Crystal; Space group; System; Method; Remark; Result
Mo4Ag; I4/m; -; EAM (force field); -; "elastic stiffness c44 100.5 GPa; ν (Hill average) 0.280; isotropic aggregate VP 5.659 km/s; transverse sound velocity vt of the polycrystalline aggregate 3.130 km/s; Debye characteristic temperature from elastic data 410.5 K"
AlTlCu2S3Se; P1; -; DFT-PBEsol; -; "arithmetic mean of the Voigt and Reuss shear moduli 26.47 GPa; aggregate Young's modulus Y (VRH) 70.86 GPa; ν (Hill average) 0.339; isotropic aggregate VP 4.490 km/s; transverse sound velocity vt of the polycrystalline aggregate 2.218 km/s; Debye characteristic temperature from elastic data 270.5 K"
TaTi2ScO8; I-4m2; -; PET-OMat-S+D3(BJ) (machine-learned potential); -; "elastic stiffness c44 3.58 GPa; ν (Hill average) 0.438"
CdNiC2O6; R-3; -; DFT-PBEsol; doubtful; hole effective mass mh* harmonically averaged over directions 2.137 m₀
Sn4PN7; R3; -; DFT-PBEsol; -; enthalpy of mixing ΔH_mix from the Pa-3 end members SnN2 and SnP2 112.0 meV atom⁻¹
Au3Ge; Pm-3m; -; PET-OMAD-S (machine-learned potential); -; formation energy 0.09 eV per atom
Ti4C3; R3m; on the lattice of Mo4C3; HSE12; -; electronic DOS in a window of about ±0.2 eV centered on the Fermi energy 0.424 states/eV per atom
AlPtRhMn; F-43m; -; PET-OMat-S (machine-learned potential); -; atomic volume 14.3 Å3/atom
ordered AlSe0.5S0.5; Cm; -; r2SCAN+rVV10; -; hole effective mass mh* harmonically averaged over directions 0.508 m₀
Ru2MoNb3; Cmmm; -; DFT-PBEsol; -; lowest zone-centre optic mode frequency (negative when imaginary) 120.0 cm-1
CaSrNI; R-3m; -; revTPSS; -; atomic volume 24.9 Å3/atom
Ag2PSe4; I-42m; -; DFT-r2SCAN; -; formation energy -0.09 eV per atom
Si2Ge3; R3m; -; HSE12; -; calculated lowest direct bandgap 1.681 eV
dicopper tin trisulfide (Cu2SnS3); Imm2; biaxially strained by +2% in the (001) plane, cell otherwise fixed; rSCAN; -; electronic DOS in a window of about ±0.2 eV centered on the Fermi energy 0.058 states/eV per atom
SnHg2GeP4; I-4; -; N12; -; formation energy 0.03 eV per atom
tungsten trifluoride (WF3); C2/m; -; optB88-vdW; -; calculated E_gap 0.54 eV
Ga2AlPAs2; I-4m2; uniaxial strain ∥ [100]: +3%; DFT-r2SCAN; -; "lowest zone-centre optic mode frequency (negative when imaginary) 88.94 cm-1; mean high-frequency relative permittivity 9.798; orientationally averaged refractive index in the long-wavelength limit 3.130"
YSi2TaSe8; I-4m2; -; DFT-r2SCAN; without LO-TO splitting; highest phonon wavenumber at q = 0 (without LO–TO splitting) 492 cm-1
Cs2N3Br; P4/mbm; -; DFT-PBEsol; doubtful; hole effective mass mh* harmonically averaged over directions 3.093 m₀
CsRb3C4N4; Fmm2; -; N12; -; K0 12 GPa
SrPt3Si2; P6/mmm; on the lattice of SrPt3Ga2; DFT-PBEsol; -; electronic DOS in a window of about ±0.2 eV centered on the Fermi energy 0.556 states/eV per atom
CdPb2S2Se; Cm; biaxially strained by +2% in the (001) plane; DFT-HSE06; -; calculated lowest direct bandgap 1.610 eV
Nb4Zr; C2/m; -; HSEsol; -; electronic DOS in a window of about ±0.2 eV centered on the Fermi energy 1.202 states/eV per atom
Fe2CaSi2; I4/mmm; uniaxial strain ∥ [100]: -1%; HSE12; -; magnetic moment per atom 1.21 μ_B/atom
CoFe3B2; Fmm2; -; SCAN; -; "electronic DOS in a window of about ±0.4 eV centered on the Fermi energy 0.539 states/eV per atom; spin polarization ratio near the Fermi energy -55.11 %; largest local spin magnetic moment μ_spin 2.566 μ_B"
Cu2RbCs3P2; Pm; -; r2SCAN+D3(BJ); doubtful: it includes the strain energy of another functional's geometry; formation energy -0.39 eV per atom
NbWSiC3; P3m1; +0.8% biaxial strain in the (10-10) plane; DFT-r2SCAN; -; lowest zone-centre optic mode frequency (negative when imaginary) 90.03 cm-1
PtNb4; C2/m; -; DFT-PBEsol; -; atomic volume 16.8 Å3/atom
ordered Si0.5Ge0.125Sn0.375; Pmm2; biaxially strained by +0.8% in the (010) plane; DFT-r2SCAN; without LO-TO splitting; highest phonon wavenumber at q = 0 (without LO–TO splitting) 426 cm-1
inverse Heusler SnRuMn2; F-43m; biaxially strained by -1% in the (111) plane; DFT (LDA); -; magnetic moment per atom 1.63 μ_B/atom
AlZn2Ag4; Cmmm; -; PET-OMat-S (machine-learned potential); without LO-TO splitting; highest phonon wavenumber at q = 0 (without LO–TO splitting) 266 cm-1
ordered GaTe0.5Se0.5; P4mm; -; MACE-MPA-0 (machine-learned potential); -; atomic volume 24.8 Å3/atom